When a surface Si atom (bonded to 3 O, and to S of the adsorbate; 1.4 Å below the adsorbate-free surface's top heavy atom) beside reacted atomic S (turned into HOS (with OH from the slab, on Si)) on α-cristobalite SiO$_2$(101) surface with 4.9 single silanol groups per nm² (surface coverage 0.61 nm⁻²) is calculated with r2SCAN ΔSCF on r2SCAN+rVV10 geometries (remark: its lab check passed, but had no case like this; other products may be lower), the core-level Si 2p3/2 binding energy (from the vacuum level of the adsorbate-free surface, calibrated to one measured line) is 108.27 eV, the core-level Si 2p3/2 binding-energy shift (relative to the substrate's own line) is -0.37 eV, the initial-state part of the Si 2p3/2 shift (relative to the substrate's own line) is -0.01 eV and the final-state (screening) part of the Si 2p3/2 shift (relative to the substrate's own line) is -0.36 eV. We ran DFT-r2SCAN on aluminum on a lattice site neighboring gold on a lattice site in diamond cubic Si (total magnetic moment 1 μB for q = +1 and 2 μB for q = 0) (remark: the spin is unsure; depends on the cell's size) and found that its mass-weighted displacement ΔQ between the charge states (+1/0) is 0.87 amu^½ Å and its largest displacement of an atom between the charge states (+1/0) is 0.04 Å. When rs-AlN with 4.17 cation% Ca and 2.08 cation% Ta (relaxed lattice parameters and positions (zero stress), one Al$_{45}$Ca$_2$TaN$_{48}$ SQS, no configurational averaging) is calculated with DFT-PBEsol (remark: the same calculation in r2SCAN+rVV10 missed its lab check), the energy relative to the wurtzite phase is 201.5 meV per formula unit. When phenol adsorbed on Mo (110), bare (at a gas pressure of 10 Pa, in a 1.12 nm² simulation cell) is calculated with transition-state theory on rev-vdW-DF2//r2SCAN+rVV10 (remark: this method missed its lab check on desorption), the log10 of the equilibrium fractional coverage by the intact molecule, ignoring reactions (250 °C) is 0.0. When one CO molecule in organosilicate glass (SiCOH) with CH2 as a quarter of its bridges (modelled as Si32C16O48H32) (at one cell's bottleneck, in a ring of 12 Si, 3 C and 9 O atoms, centred 1.73 Å from the nearest atom of the undisturbed glass, closest contact C to H 2.29 Å, at the transition state) is calculated with r2SCAN+rVV10 (remark: the glass is a bond-switching model), the harmonic wavenumber of the guest with the glass held still (highest mode) is 2170 cm-1, the harmonic wavenumber of the guest with the glass held still (2nd highest mode) is 200 cm-1, the harmonic wavenumber of the guest with the glass held still (3rd highest mode) is 180 cm-1, the harmonic wavenumber of the guest with the glass held still (4th highest mode) is 90 cm-1 and the harmonic wavenumber of the guest with the glass held still (5th highest mode) is 80 cm-1. When the aqueous oxidation of the Ge-Si bond of GeH2(SiH3)-SiH3 (a cluster model of SiGe) by HO2⁻ (1 further explicit water, etchant at 1 mol/L, an alternative to the lowest path found, multistep oxidation) is calculated with PBE0-D3(BJ)/SMD//B3LYP-D4 (remark: this method missed its lab check; rough, as a constrained structure stands in for a saddle; with so few waters the separated reactants lie too high, so the etchant seems too reactive; ωB97M-V's barriers for Ge and SiGe are far above those from measured etch rates), the Gibbs energy barrier at 25 °C (largest rise from the reactants or any minimum reached first) is 35.8 kJ/mol. We ran DFT-HSE06 on wurtzite Al$_{0.75}$Sc$_{0.25}$N in which Ca replaces 6.25% of the cations and 2.08% of the N sites are left vacant for charge compensation (cell and ions relaxed to zero stress, one Al$_{33}$Sc$_{12}$Ca$_3$N$_{47}$ SQS cell, single ferroelectric domain) (remark: not checked against measurements) and found that its elastic constant C11 is 277 GPa, its elastic constant C12 is 134 GPa, its elastic constant C13 is 110 GPa, its elastic constant C33 is 194 GPa and its elastic constant C44 is 98 GPa. When C trapped at a vacancy of Al in NiAl (space group Pm-3m) is calculated with r2SCAN+rVV10 on rescaled r2SCAN geometries (remark: not checked against measurements; the lone vacancy reconstructs, with one Ni atom moved from its own site to a site of Al), the log10 of the vacancies per host atom needed to trap half of the C (100 °C) is -18.2, the log10 of the vacancies per host atom needed to trap half of the C (400 °C) is -10.1 and the log10 of the vacancies per host atom needed to trap half of the C (800 °C) is -6.4. We ran PBEsol (partly with r2SCAN force constants) + Boltzmann transport (3- and 4-phonon and isotope scattering) on wurtzite BeO (space group P63mc) (averaged over directions) (remark: not checked against measurements) and found that its lattice thermal conductivity at 200 K is 751 W/(m K), its lattice thermal conductivity at 300 K is 371 W/(m K), its lattice thermal conductivity at 400 K is 244 W/(m K) and its lattice thermal conductivity at 600 K is 141 W/(m K). In the lab, it shows a thermal conductivity of 250 W/(m K) (wurtzite, ceramic). When yttrium replacing aluminum in wurtzite AlN (space group P6$_3$mc, No. 186) (neutral charge state, defect density 1×10²⁰ cm⁻³) is calculated with HSE06 (partly with r2SCAN force constants) + T-matrix and Boltzmann transport (remark: the same calculation in r2SCAN missed its lab check), the mean phonon-defect scattering rate from the force-constant change alone (2 THz) is 0.79 ns⁻¹, the mean phonon-defect scattering rate from the force-constant change alone (3 THz) is 5.2 ns⁻¹, the mean phonon-defect scattering rate from the force-constant change alone (4 THz) is 27 ns⁻¹, the mean phonon-defect scattering rate from the force-constant change alone (6 THz) is 200 ns⁻¹, the mean phonon-defect scattering rate from the force-constant change alone (8 THz) is 86 ns⁻¹ and the mean phonon-defect scattering rate from the force-constant change alone (12 THz) is 27 ns⁻¹. We ran r2SCAN + transition-state theory on an O vacancy in amorphous In-Ga-Zn oxide (In:Ga:Zn = 5:1:3) (168-atom sample no. 5) (remark: a learned potential made the glass; not checked against measurements) and found that its log10 of the defect's diffusivity in cm²/s (at 100 °C, Fermi level at the conduction band minimum, with trapping at charge 0) is -20.2, its log10 of the defect's diffusivity in cm²/s (at 200 °C, Fermi level at the conduction band minimum, with trapping at charge 0) is -16.2, its log10 of the defect's diffusivity in cm²/s (at 300 °C, Fermi level at the conduction band minimum, with trapping at charge 0) is -13.6 and its log10 of the defect's diffusivity in cm²/s (at 400 °C, Fermi level at the conduction band minimum, with trapping at charge 0) is -11.8. We ran r2SCAN + T-matrix and Boltzmann transport on platinum on a lattice site in C (space group Fd$\bar{3}$m, No. 227) (q = +2, n$_{def}$ = 1 × 10²⁰ cm⁻³, no scattering by free carriers) (remark: this method missed its lab check on dopants that give free carriers) and found that its mean phonon-defect scattering rate from the mass change alone (4 THz) is 33 ns⁻¹, its mean phonon-defect scattering rate from the mass change alone (6 THz) is 1600 ns⁻¹, its mean phonon-defect scattering rate from the mass change alone (8 THz) is 210 ns⁻¹, its mean phonon-defect scattering rate from the mass change alone (12 THz) is 73 ns⁻¹, its mean phonon-defect scattering rate from the mass change alone (16 THz) is 53 ns⁻¹ and its mean phonon-defect scattering rate from the mass change alone (24 THz) is 76 ns⁻¹. When the etch reaction of Si(SiH$_3$)(OH)$_2$-SiH$_3$ with NH$_4$⁺/F⁻ (silicon cluster model, Si-Si bond breaking, aqueous) (associative mechanism, 3 additional explicit waters, preformed etchant complex at 1 mol/L) is calculated with LC-ωPBE-D3(BJ)/SMD//B3LYP-D4 (remark: this method missed its lab check), the Gibbs energy of the reactant complex relative to the separated reactants (25 °C) is 13.8 kJ/mol, the Gibbs energy of the first transition state relative to the separated reactants (Si-F forms, 25 °C) is 42.4 kJ/mol, the Gibbs energy of the first intermediate relative to the separated reactants (adduct, 25 °C) is 33.2 kJ/mol, the Gibbs energy of the second transition state relative to the separated reactants (Si-Si breaks, 25 °C) is 63.9 kJ/mol, the Gibbs energy of the second intermediate relative to the separated reactants (with the bond broken and a new group on the center, 25 °C) is 47.8 kJ/mol and the Gibbs energy of the third transition state relative to the separated reactants (H transfer, 25 °C) is 50.5 kJ/mol. We ran harmonic transition-state theory on RPBE//rev-vdW-DF2 on C$_2$H$_5$ transfer from adsorbed Al(N(CH$_3$)$_2$)(C$_2$H$_5$) to the Al-terminated Al$_3$Ta(110) surface leaving adsorbed Al(N(CH$_3$)$_2$) (remark: the saddle has no imaginary mode on a rigid slab) and found that its log10 of the forward rate constant in s⁻¹ (200 °C) is 5.0, its log10 of the forward rate constant in s⁻¹ (300 °C) is 6.6, its log10 of the forward rate constant in s⁻¹ (400 °C) is 7.6 and its log10 of the backward rate constant in s⁻¹ (300 °C, per site at unit coverages) is 12.6. We ran DD-RSH-CAM on indium replacing zirconium in zircon (ZrSiO$_4$) (remark: a lower state may be missing; a charge may not be stable; this method missed its lab check) and found that its transition level above valence band (0/-1) is 1.58 eV and its transition level below conduction band (0/-1) is 6.40 eV. We ran ωB97M-V//r2SCAN+rVV10 on the reaction CBr4(g) → CBr3* + Br* (dissociative adsorption; CBr3 goes to the In atom and Br to the P atom) at the two atoms of one dimer (bare In and bare P) on adsorbate-free InP(001) in the 2×4 mixed-dimer structure (2.77 nm² surface cell) (remark: r2SCAN+rVV10 missed its lab check on barriers) and found that its activation barrier (from the adsorbed state) is 0.99 eV, its transition-state energy (relative to the separated reactants) is 0.48 eV and its reverse barrier is 1.91 eV. We ran r2SCAN+rVV10 on the reaction Ti-O + H2O → Ti-OH + H-O of one molecule with one Ti-O bond in amorphous phase of TiSi$_2$O$_6$ (at one 2.18 Å bond selected for low transition-state and product energies, attacked Ti coordinated by 6 O, leaving O by 3 Ti, Ti–O–Ti angles of 92° and 98° to the breaking bond) (remark: a learned potential made the glass; other bonds change too) and found that its zero-point correction to the energy of the molecule beside the bond before it reacts (relative to the free gas and the empty glass) is 0.14 eV, its zero-point correction to the transition-state energy (relative to the free gas and the empty glass) is 0.01 eV and its zero-point correction to the reaction energy (from the free gas and the empty glass) is 0.12 eV. We ran HSE06 on r2SCAN+rVV10 geometries on magnesium- and titanium-codoped wurtzite GaN, with 16.7% and 16.7% of cation sites occupied, respectively (zero stress, one Ga$_{32}$Mg$_8$Ti$_8$N$_{48}$ SQS supercell, coherent switching path through the planar layered-hexagonal structure) and found that its calculated band gap (at the transition state) is 2.08 eV. When a Ga atom (bonded to 4 O and 1 H; to 4 O without the defect; 1.78 Å from the defect) at an O vacancy holding two H (charge +2; as one H on metal and a hydroxyl; the missing O was bonded to 3 Ga; nearest metals Ga at 1.6 Å, Ga at 2.0 Å, Ga at 2.7 Å, Ga at 3.4 Å and Ga at 3.4 Å) in amorphous Ga-Zn-O with Ga:Zn = 2:1 is calculated with DFT-r2SCAN (remark: not checked against measurements; a learned potential made the glass; includes a lasting rearrangement of the glass; without the cell's charged background, about 0.2 eV higher per unit of positive charge; with the core hole its sign may differ), the initial-state Ga 1s binding-energy shift (relative to its element's mean in the defect-free film) is 0.53 eV and the initial-state Ga 1s binding-energy shift (relative to the same atom without the defect) is 0.26 eV. When LiSnS$_2$ (space group R$\bar{3}$m, No. 166) (relaxed using the r2SCAN functional) is calculated with DFT-HSE06 (remark: the lattice has imaginary phonons at 295 K in one or more functionals), the product ρλ of resistivity and mean free path (constant mean free path, along a) is 19.3 ×10⁻¹⁶ Ω m², the product ρλ of resistivity and mean free path (constant mean free path, along c) is 24.4 ×10⁻¹⁶ Ω m² and the product ρλ of resistivity and mean free path (constant mean free path, from the conductivity's mean over directions) is 20.7 ×10⁻¹⁶ Ω m². When acetic acid adsorbed on Cu (111), bare (0.88 nm² supercell) is calculated with r2SCAN+rVV10, the molecular adsorption energy (negative if bound) is -0.67 eV. When a single F atom inserted into amorphous Ti$_{35}$Al$_{15}$N$_{50}$ (averaged over cells) is calculated with r2SCAN on a learned potential's geometries (remark: a learned potential made the glass), the mean hop length along the easiest endless path is 1.5 Å. When GaAs (F-43m) with Be on 1.56% of the Ga sites (3.4×10²⁰ cm⁻³) (periodic array of neutral dopants, at the undoped r2SCAN lattice) is calculated with DFT-r2SCAN (remark: the same calculation in HSE06 missed its lab check), the change from spin-orbit coupling in the optical effective mass (undoped host with as many holes in rigid bands) is 23 %. We ran r2SCAN-D4/SMD//B3LYP-D4 with 12 explicit outer waters on the aqueous equilibrium [SiO2F2]²⁻ + HF + H2O ⇌ [SiF3(OH)3]²⁻ (remark: not checked against measurements, and ωB97M-V/SMD's mean absolute error on binding constants is 1.8 log units) and found that its log10 of the equilibrium constant at 25 °C is 1.7. When the reaction H* + H* → H2(g) (recombinative desorption) at the two atoms of one dimer (Si-H and Sn-H) on (2×1) phase of H-covered Si(001) (2.36 nm² surface cell) is calculated with r2SCAN+rVV10 (remark: the surface rearranged as it relaxed), the zero-point correction to the activation barrier is -0.07 eV and the zero-point correction to the reaction energy (to the separated products) is -0.12 eV. We ran DFT-r2SCAN on Rh on Mg's site in MgO (space group Fm-3m) (remark: the spin is unsure) and found that its local moment on the Rh atom (charge +2, in its PAW sphere) is 0.68 μB, its local moment on the Rh atom (charge 0, in its PAW sphere) is 0.81 μB and its local moment on the Rh atom (charge -1, in its PAW sphere) is 1.67 μB. We ran DFT-PBEsol on amorphous Ir80O20 (melt-quenched) (remark: its elements have begun to separate, so it may depend on the cell's size; a learned potential made the glass) and found that its shortest distance from O to the nearest O is 2.28 Å, its shortest distance from O to the nearest Ir is 1.86 Å and its shortest distance from Ir to the nearest Ir is 2.48 Å. When the oxygen vacancy in monoclinic HfO$_2$ (space group P2$_1$/c, No. 14) (charge -1, spin 1/2, on the O site with 4 Hf at a mean 2.20 Å, about C1 symmetry, nucleus: Hf with 6 O at 2.08 to 2.26 Å, with the most spin) is calculated with DD-PBE0 on HSE06 geometries, the net spin on the atom (in its Voronoi cell) is 0.245 electrons. We ran r2SCAN+rVV10 on the reaction O-H* + SiMe3(NMe2) → O-SiMe3* + HNMe2 (first ligand exchange) on hydroxylated anatase-phase TiO$_2$ (001), terminal OH site density 4.7 per nm² (1.28 nm² surface cell) (remark: the saddle covers only a later part of the step) and found that its Bader charge of the reacting Si atom at the transition state is 2.98 e and its Bader charge of the reacting N atom at the transition state is -1.18 e. We ran HSE06 on r2SCAN geometries on an O atom (bonded to 1 In and 3 Zn; 2.98 Å from the defect) at interstitial H (charge -1; as a hydroxyl; nearest metals Zn at 2.4 Å, Zn at 2.5 Å, In at 2.5 Å, Zn at 2.5 Å and In at 2.9 Å) in amorphous 5:1:6 indium-gallium-zinc oxide (remark: such values missed their lab check; a learned potential made the glass; metals trap two of the electrons, and in HSE06 such forms are almost never as stable as charge +1; includes a lasting rearrangement of the glass) and found that its quadrupole coupling C_Q of ¹⁷O is 2.16 MHz. When the reaction Hf(NMe2)4 → C8H23HfN4* + H* (by C-H scission; Hf(NMe2)4 = tetrakis(dimethylamido)hafnium) at a full inhibitor layer of hexanethiol (bound by HexSH → C6H13S* + ½ H2; 5.7 per nm²), less one molecule per cell, on Ru (0001), bare (at a gas pressure of 10 Pa, in a 1.57 nm² simulation cell) is calculated with transition-state theory on optB88-vdW//r2SCAN+rVV10 (remark: not checked against measurements; from a constrained structure, not a true saddle; the final products' energy is unknown; with estimated vibrations), the log10 of the net rate per site in s⁻¹, ignoring competing reactions (150 °C) is -45.9, the log10 of the net rate per site in s⁻¹, ignoring competing reactions (250 °C) is -38.4 and the log10 of the net rate per site in s⁻¹, ignoring competing reactions (350 °C) is -33.3. When an O atom (bonded to C; one of 2 alike) of intact adsorbed Mo(CO)6 on bare cubic TaN(100), distorted (coverage 0.65 per nm²) is calculated with r2SCAN ΔSCF on r2SCAN+rVV10 geometries (remark: not checked against measurements; the thin slab distorts; the surface is metastable, as it has a lower form; the slab is probably too thin, so it may be 0.4 eV off; a charge-transfer final state, so the main line may lie higher), the core-level O 1s binding-energy shift (relative to O bonded to C in gaseous hexacarbonylmolybdenum, after adding the adsorbate-free surface's work function) is -3.58 eV and the final-state (screening) part of the O 1s shift (relative to O bonded to C in gaseous hexacarbonylmolybdenum, after adding the adsorbate-free surface's work function) is -2.22 eV.